formula  space group  system  functional  IP [eV]
ordered Cd0.5Hg0.5S  No. 156  (11-20) face, 6.2 Å thick  DFT-PBE  5.90